Simulation summary

Task: estimate the strained cells' levels (r2SCAN, without spin-orbit coupling) result for lithium copper arsenide (LiCuAs2) (Pna2_1, orthorhombic) (temperature: 900, bands: hse06, carriers: electrons, doping: 19).
Answer: electrons' deformation potential 1.2 eV

Q: What does derived from AMSET without the carriers' screening of phonons (r2SCAN's bands fitted to HSE06's, with spin-orbit coupling), and from the phonons' Boltzmann equation (r2SCAN) give for Ag2ZnSiTe4 (I-42m, tetragonal) (temperature: 600, bands: hse06, carriers: holes, doping: 19)?
A: The peak figure of merit with holes at 600 K for the lattice scaled from 300 K is 0.67.

Q: What does HSE06 give for thallium indium aluminum telluride (Tl2InAlTe4) (P4/nbm, tetragonal)?
A: The theoretical least direct gap is 1.07 eV.

Q: What does r2SCAN give for lithium calcium silicide (Li3CaSi8) (P-3m1, trigonal)?
A: The volume is 19.6 Å³ per atom.

Task: estimate the HSE06 result for Ba2Hf2Ge3O12 (P21).
Answer: theoretical least direct gap 5.87 eV and theoretical band gap with spin-orbit coupling 5.87 eV

Q: What does PBEsol give for Ti7O8N3 (C2/m, monoclinic)?
A: The volume is 10.6 Å³ per atom.

Q: What does r2SCAN give for the Pa-Rh-Sn compound PaRhSn (P-62m, hexagonal)?
A: The density is 11.76 g/cm³, the energy above competing phases is -5 meV/atom, the cohesive energy is 5.75 eV/atom and the states at Fermi level is 0.94 per eV per atom.

Q: What does HSE06 give for PbSn2TeSe2 (Pnma)?
A: The theoretical band gap is 0.86 eV.

Task: estimate the HSE06 result for ZnBPO (R3m, rhombohedral) (remark: or more).
Answer: least vertical distance from the electrons' band to the next, near its edge, in HSE06 3 eV

Q: What does r2SCAN with independent particles and r2SCANh's gap give for Mo4SiO8 (F-43m, cubic) (gap: own, wavelength: 589, thickness: 500)?
A: The spread of the onset of absorption between polarisations is 0.00 eV, the absorption coefficient at 589 nm is 0.00 per μm, the limiting solar efficiency of a film 500 nm thick is 16.4 % and the electronic permittivity by independent particles is 8.98.

Q: What does strained cells' stresses (r2SCAN+rVV10) give for lithium gallium silicide (LiGa6Si) (Imma, orthorhombic)?
A: The longitudinal modulus, as AMSET was given it is 108 GPa.

Q: What does Boltzmann equation in PET-MAD, on a structure that the potential relaxed and DFT didn't give for calcium gallium aluminum arsenide (CaGa2Al2As4) (P-3m1, trigonal) (temperature: 300)?
A: The mean lattice thermal conductivity at 300 K by the Boltzmann equation in a learned potential is 12.85 W/(m K), the lattice thermal conductivity in its best direction at 300 K by the Boltzmann equation in a learned potential is 15.30 W/(m K), the lattice thermal conductivity in its worst direction at 300 K by the Boltzmann equation in a learned potential is 7.96 W/(m K), the ratio of the best direction's lattice thermal conductivity to the worst's at 300 K by the Boltzmann equation in a learned potential is 1.92, the mean lattice thermal conductivity with one isotope of each element at 300 K by the Boltzmann equation in a learned potential is 13.05 W/(m K) and the mean width of the phonons, as a share of their frequency, at 300 K by the Boltzmann equation in a learned potential is 0.70 %.

Task: estimate the r2SCAN+rVV10 result for Dy9S8F11 (P6_3/mmc, hexagonal).
Answer: shear modulus 60 GPa and Young's modulus 153 GPa

Task: estimate the r2SCAN result for potassium iron telluride (K5Fe8Te10) (I4/m, tetragonal).
Answer: largest atomic moment 3.23 μB, magnetisation 0.00 T and lead of parallel spins over the best other order -133 meV per magnetic atom

Task: estimate the r2SCAN result for Mg13Ti5O12N6 (C2/m, monoclinic).
Answer: volume 9.4 Å³ per atom

Q: What does Boltzmann equation in PET-OMat, on a structure that the potential relaxed and DFT didn't give for CaCeY2N4 (C2/m) (temperature: 300)?
A: The share of the lattice thermal conductivity that is tunnelling between modes at 300 K by the Boltzmann equation in a learned potential is 5.63 %, the share of the heat-carrying phonons' scattering that is by four-phonon collisions at 300 K by the Boltzmann equation in a learned potential is 5.1 %, the free path beyond which half of the heat is carried at 300 K by the Boltzmann equation in a learned potential is 33.2 nm, the lattice thermal conductivity along a at 300 K by the Boltzmann equation in a learned potential is 6.40 W/(m K), the lattice thermal conductivity along b at 300 K by the Boltzmann equation in a learned potential is 8.46 W/(m K) and the lattice thermal conductivity along c at 300 K by the Boltzmann equation in a learned potential is 5.90 W/(m K).